First-principles data

| Crystal | Symmetry | System | Theory | Remark | Result |
|---|---|---|---|---|---|
| La4PtNi2Pd | Pmm2 | - | optB88-vdW | doubtful: it includes the strain energy of another functional's geometry | energy of mixing from La4PtPd3 and La4PtNi3 in the Pmm2 structure 7.086 meV/atom |
| Y2Se3 | Fddd | (001) surface, 6.0 Å film | SG4 | - | ionization energy 4.9 eV |
| PbRu2O6 | P-31m | - | r2SCAN+rVV10 | - | formation energy -1.1 eV per atom |
| CsHg2GaSe4 | I222 | (001)-oriented surface, 9.1 Å film | LDA | - | ionization energy 5.7 eV |
| ordered In0.75Al0.25P0.5Sb0.5 | Fmm2 | neutral In on the Al site (In_Al), 32-atom cell | revPBE0 | - | theoretical widest gap near the Fermi level 1.311 eV; theoretical gap between filled and empty levels 1.311 eV |
| TiFeCo4 | F-43m | Cu atom occupying a Co lattice site (Cu_Co), 1 in 16 | GAM | doubtful | density of states within about 0.4 eV of the Fermi level 1.141 states/eV per atom; spin polarisation near the Fermi level -60.86 %; net spin moment of the cell 31.03 μB; largest spin moment on one atom 2.938 μB |
| Ca6ZrSe8 | Fm-3m | neutral interstitial H (H_i), 30-atom cell | r²SCAN | doubtful: the moment doesn't fit the electron count, so bands are partly filled on this k-mesh | net spin moment of the cell 0.556 μB; largest spin moment on one atom 0.161 μB |
| HgAsP | R3m | (11-20)-oriented surface, 7.0 Å film | r²SCAN | - | electron affinity 4.6 eV |